When one triplet O2 molecule in amorphous TiO2 (at one cell's lowest site, centred 2 Å from the nearest atom of the undisturbed glass, closest contact O to O 2.34 Å) is calculated with PBE0-D3(BJ) on r²SCAN+rVV10 geometries (remark: not checked against measurements; a learned potential made the glass; the search can miss sites where the gas takes an electron or reacts), the energy of solution from the gas phase (negative if energetically favourable) is 0.97 eV.

We ran DFT-r2SCAN on a titanium interstitial (Ti_{i}) in ZrSi2 in Cmcm, no. 63 (remark: not checked against measurements) and found that its E_sol(Ti) vs. bulk Ti is 1.58 eV.

We ran RPBE on r²SCAN geometries on Sb on V's site in V2AlC in P63/mmc (remark: not checked against measurements) and found that its solution energy of Sb relative to bulk Sb and bulk V is 5.17 eV.

When O bound to the Si vacancy in VSi2 in P6_222, no. 180 (O with 1 Si and 2 V neighbors, including Si vacancy formation, chemical potentials from gaseous O2 for O and the pure element for Si) is calculated with PBEsol on rescaled r²SCAN geometries (remark: not checked against measurements), the dissolution energy neglecting zero-point vibrations is 0.67 eV and the ΔE_sol (with r2SCAN ZPE correction) is 0.71 eV.

We ran RPBE on r²SCAN geometries on Mg on Ti's site in Ti3SiC2 in P63/mmc (the lowest of the inequivalent sites) (remark: not checked against measurements) and found that its solution energy of Mg relative to bulk Mg and bulk Ti is 2.66 eV.

We ran DFT-r2SCAN on Fe on W's site in WSi2 in I4/mmm (remark: not checked against measurements; may not be converged with the cell's size) and found that its solution energy of Fe relative to bulk Fe and bulk W is 1.29 eV.

We ran DFT-r2SCAN on interstitial Ir in RhSi in Pnma (remark: not checked against measurements; it pushes an atom of Rh off its site) and found that its E_sol(Ir) vs. bulk Ir is 2.88 eV.

When Sc on Al's site in NiAl in Pm-3m (rich limits set by the pure elements or spontaneous vacancies, ignoring other compounds) is calculated with DFT-r2SCAN (remark: not checked against measurements), the heat of solution of bulk scandium at the Ni-rich limit is -0.71 eV and the heat of solution of bulk scandium at the Al-rich limit is 0.35 eV.

When an extra Ir atom in silicon-rich hydrogenated amorphous silicon nitride (SiN:H) with 13% H (charge -1, Fermi level at mid-gap, mean over cells' lowest sites) is calculated with HSE06 on r²SCAN geometries (remark: not checked against measurements; the glass is a bond-switching model), the dissolution energy with respect to a free Ir atom is -6.59 eV.

When Fe_i in amorphous Si3N4 (q = +2, midgap Fermi level, mean over the most stable site in each supercell) is calculated with r²SCAN+rVV10 on r²SCAN geometries (remark: not checked against measurements; a learned potential made the glass; the guest binds to a flaw of the glass in some cells), the E_sol vs. bulk Fe is 1.93 eV and the dissolution energy with respect to a free Fe atom is -2.96 eV.

We ran r²SCAN+rVV10 on r²SCAN geometries on an extra Co atom in amorphous TeO2 (charge 0, mean over cells' lowest sites) (remark: not checked against measurements; a learned potential made the glass) and found that its E_sol vs. bulk Co is -0.17 eV and its dissolution energy with respect to a free Co atom is -5.06 eV.

We ran RPBE on r²SCAN geometries on Ta on W's site in WN in Pm-3m (remark: not checked against measurements) and found that its solution energy of Ta relative to bulk Ta and bulk W is -0.98 eV.

When interstitial Mg in HfC in Fm-3m is calculated with optB86b-vdW on r²SCAN geometries (remark: not checked against measurements), the E_sol(Mg) vs. bulk Mg is 7.73 eV.

When an extra Pt atom in fluorosilicate glass (SiOF) with 7% F (charge 0, mean over cells' lowest sites) is calculated with r²SCAN+rVV10 on r²SCAN geometries (remark: not checked against measurements; the glass is a bond-switching model), the E_sol vs. bulk Pt is 3.70 eV and the dissolution energy with respect to a free Pt atom is -2.41 eV.

We ran optB86b-vdW on r²SCAN geometries on a substitutional sodium impurity at the palladium site (Na_{Pd}) in Pd2Si in P-62m, no. 189 (most stable of the symmetry-inequivalent sites, chemical-potential limits from the pure elements or the onset of spontaneous vacancies, other compounds neglected) (remark: not checked against measurements) and found that its heat of solution of bulk sodium at the Pd-rich limit is 0.94 eV and its heat of solution of bulk sodium at the Si-rich limit is -0.07 eV.

We ran DFT-r2SCAN on La_i in amorphous Ta50N32O18 (initial guess: largest voids, structure relaxed, mean across sites) (remark: not checked against measurements; a learned potential made the glass; the glass settled further at some sites) and found that its E_sol vs. bulk La is -2.35 eV.

When a substitutional gallium impurity at the silicon site (Ga_{Si}) in Ni2Si in Pnma, no. 62 (Δμi ≤ 0 and vacancy E_f ≥ 0 as the only bounds on the rich limits, no limits from other compounds) is calculated with DFT-r2SCAN (remark: not checked against measurements), the heat of solution of bulk gallium at the Ni-rich limit is -1.12 eV and the heat of solution of bulk gallium at the Si-rich limit is 0.47 eV.

When an interstitial Ni atom in low-density a-SiO2 (q = -1, midgap Fermi level, mean over the most stable site in each supercell) is calculated with DFT-r2SCAN (remark: not checked against measurements; the glass is a bond-switching model), the E_sol vs. bulk Ni is 4.86 eV and the dissolution energy with respect to a free Ni atom is 0.27 eV.

We ran RPBE on r²SCAN geometries on interstitial Mo in TaN in P-62m (remark: not checked against measurements; may not be converged with the cell's size) and found that its E_sol(Mo) vs. bulk Mo is 9.00 eV.

We ran PBEsol on r²SCAN geometries on an indium interstitial (In_{i}) in Ni3Si in Pm-3m, no. 221 (remark: not checked against measurements; a lower, disordered structure isn't counted; it pushes an atom of Ni off its site) and found that its E_sol(In) vs. bulk In is 5.09 eV.

When an extra W atom in amorphous Si3N4 (charge +2, Fermi level at mid-gap, mean over cells' lowest sites) is calculated with HSE06 on r²SCAN geometries (remark: not checked against measurements; a learned potential made the glass; the guest binds to a flaw of the glass in some cells; the glass settled further in some cells), the dissolution energy with respect to a free W atom is -4.01 eV.

When Ni_i in amorphous In2O3 (q = +3, midgap Fermi level, mean over the most stable site in each supercell) is calculated with r²SCAN+rVV10 on r²SCAN geometries (remark: not checked against measurements; a learned potential made the glass), the E_sol vs. bulk Ni is -2.12 eV and the dissolution energy with respect to a free Ni atom is -6.97 eV.

We ran DFT-r2SCAN on a substitutional silver impurity at the hafnium site (Ag_{Hf}) in HfB2 in P6/mmm, no. 191 (remark: not checked against measurements; may not be converged with the cell's size) and found that its solution energy of Ag relative to bulk Ag and bulk Hf is 6.08 eV.

When a substitutional calcium impurity at the aluminum site (Ca_{Al}) in Mo3Al in Pm-3n, no. 223 is calculated with optB86b-vdW on r²SCAN geometries (remark: not checked against measurements), the solution energy of Ca relative to bulk Ca and bulk Al is 4.38 eV.

We ran r²SCAN+rVV10 on one Kr atom in MgSiO3 (amorphous) (deepest energy well in a single cell, centered 2.61 Å from the closest atom of the undisturbed matrix, with a closest contact of 2.64 Å between Kr and Mg) (remark: not checked against measurements; a learned potential made the glass; bonds of the glass change) and found that its energy of solution from the gas phase (negative if energetically favourable) is 0.64 eV and its zero-point energy correction to the solution energy is 0.02 eV.

We ran DFT-r2SCAN on a bromine interstitial (Br_{i}) in OsAl in Pm-3m, no. 221 (ground-state configuration, Br adjacent to 2 Al and 4 Os, Br2 gas as the Br reservoir) (remark: not checked against measurements; the small cell strains the interstitial, raising its energy) and found that its dissolution energy neglecting zero-point vibrations is 8.31 eV and its E_sol (with ZPE) is 8.35 eV.

When a substitutional germanium impurity at the ruthenium site (Ge_{Ru}) in RuTi in Pm-3m, no. 221 (Δμi ≤ 0 and vacancy E_f ≥ 0 as the only bounds on the rich limits, no limits from other compounds) is calculated with PBEsol on r²SCAN geometries (remark: not checked against measurements), the heat of solution of bulk germanium at the Ru-rich limit is 0.96 eV and the heat of solution of bulk germanium at the Ti-rich limit is -0.55 eV.

We ran optB86b-vdW on r²SCAN geometries on a substitutional yttrium impurity at the aluminum site (Y_{Al}) in TiAl3 in I4/mmm, no. 139 (energetically preferred site among the inequivalent ones) (remark: not checked against measurements) and found that its solution energy of Y relative to bulk Y and bulk Al is 1.24 eV.

When N bound to the Ti vacancy in TiSi2 in Cmcm, no. 63 (3 Si and 1 Ti around the N atom, energy to form the vacancy counted, N2 gas as the N source, removed Ti placed in a pure Ti reservoir) is calculated with RPBE on rescaled r²SCAN geometries (remark: not checked against measurements), the dissolution energy neglecting zero-point vibrations is 3.11 eV and the ΔE_sol (with r2SCAN ZPE correction) is 3.15 eV.

When Zn_i in amorphous Ru70Ta30 (initial guess: largest voids, structure relaxed, mean across sites) is calculated with PBEsol on r²SCAN geometries (remark: not checked against measurements; a learned potential made the glass), the E_sol vs. bulk Zn is 0.09 eV.

We ran RPBE on r²SCAN geometries on interstitial Fe in ZrN in Fm-3m (remark: not checked against measurements) and found that its E_sol(Fe) vs. bulk Fe is 6.28 eV.

When Co_i in amorphous Zr2Al2O7 (q = +1, midgap Fermi level, mean over the most stable site in each supercell) is calculated with HSE06 on r²SCAN geometries (remark: not checked against measurements; a learned potential made the glass), the dissolution energy with respect to a free Co atom is -3.05 eV.